- Ga2Al2PAs3 (Amm2, No. 38), Sn(Al) (next to 2 As and 2 P), substituted fraction x = 1/8: SevenNet-l3i5 (machine-learned potential) substitution energy 1.08 eV
- strontium silicide SrSi2 (R-3m, No. 166), K(Sr), substituted fraction x = 1/8: PET-OMat-S (machine-learned potential) substitution energy 1.30 eV
- A15 V3Pd (Pm-3n, No. 223), Ag(Pd), substituted fraction x = 1/8: DFT (PBEsol) substitution energy 1.61 eV
- calcium yttrium silver sulfide CaYAgS3 (C2/m, No. 12), Te(S) (next to 4 Ag and 2 Y), substituted fraction x = 1/18: DFT (PBEsol) substitution energy 1.17 eV
- In2Al3As3Sb2 (Imm2, No. 44), Sn(Sb) (next to 4 Al), substituted fraction x = 1/10: r²SCAN+SOC (remark: doubtful: it includes the strain energy of another functional's geometry) substitution energy 1.47 eV
- beta-PdCu, Ge(Cu), substituted fraction x = 1/16: DFT (PBEsol) substitution energy -2.18 eV
- yttrium zirconium antimonide Y2ZrSb3 (I4/mmm, No. 139), P(Sb) (next to 2 Y and 4 Zr), substituted fraction x = 1/15: DFT (r2SCAN) substitution energy -1.28 eV
- barium magnesium silicide BaMg2Si2 (I4/mmm, No. 139), K(Ba), substituted fraction x = 1/5: OFR2 (remark: doubtful: it includes the strain energy of another functional's geometry) substitution energy 1.31 eV
- Al6C3N2 (R-3m, No. 166), In(Al) (next to 1 C and 3 N), substituted fraction x = 1/18: r²SCAN+SOC (remark: doubtful: it includes the strain energy of another functional's geometry) substitution energy 2.30 eV
- Cd2Zn5S5Se2 (R3m), Cl substituting for S (site 4 of 5), 1 in 15: DFT (PBEsol) substitution energy 0.91 eV
- In3GaP2Sb2 (P1, No. 1), As(Sb) (site 2 of 2), substituted fraction x = 1/8: hybrid DFT (HSE06) (remark: doubtful: it includes the strain energy of another functional's geometry) substitution energy -0.33 eV
- Cd2SnO4 (Pbam), Se substituting for Cd, 1 in 8: r²SCAN+D3(BJ) substitution energy 4.11 eV
- Mo-Ir-Pt compound Mo2Ir5Pt (Amm2, No. 38), Ti(Mo) (site 2 of 2), substituted fraction x = 1/8: DFT (PBEsol) substitution energy -1.95 eV
- BaGa4O7 (Pmn21), Ge substituting for Ga (site 2 of 2), 1 in 16: hybrid DFT (HSE06) substitution energy 2.51 eV
- sodium tungsten phosphide Na6WP4 (P63mc, No. 186), S(P) (7-fold site), substituted fraction x = 1/16: DFT (PBEsol) substitution energy -0.81 eV
- CdZn3S3Te (Cm, No. 8), Bi(S) (site 3 of 3), substituted fraction x = 1/12: DFT-LDA (remark: doubtful: it includes the strain energy of another functional's geometry) substitution energy 2.64 eV
- Bi3AsSe3 (P21/m, No. 11), Cl(Se) (site 1 of 3), substituted fraction x = 1/12: PBEsol+D3(BJ) (remark: doubtful: it includes the strain energy of another functional's geometry) substitution energy -1.67 eV
- Mg-Au-In compound Mg12AuIn3 (P4/mmm, No. 123), Cd(In) (site 1 of 2), substituted fraction x = 1/6: r²SCAN+SOC substitution energy 0.25 eV
- nickel silicide NiSi2 (Fm-3m, No. 225), Ag(Si), substituted fraction x = 1/16: DFT (PBEsol) substitution energy 0.81 eV
- Ge3SiC (C2/m, No. 12), N(C), substituted fraction x = 1/6: PET-OMAD-S (machine-learned potential) substitution energy -0.75 eV
- Ca4LuB3O10 (Cm, No. 8), Ge(B) (site 2 of 2), substituted fraction x = 1/6: PET-OMat-S (machine-learned potential) substitution energy 4.77 eV
- magnesium mercury sulfide Mg2HgS3 (Fdd2, No. 43), Ga(Hg), substituted fraction x = 1/4: DFT (r2SCAN) substitution energy 0.06 eV
- chalcopyrite CdSnAs2 (I-42d, No. 122), Te(Cd), substituted fraction x = 1/8: TPSS (remark: doubtful: it includes the strain energy of another functional's geometry) substitution energy 1.64 eV
- sudovikovite (PtSe2), Ir(Pt), substituted fraction x = 1/18: hybrid DFT (HSE06) (remark: doubtful: it includes the strain energy of another functional's geometry) substitution energy 0.09 eV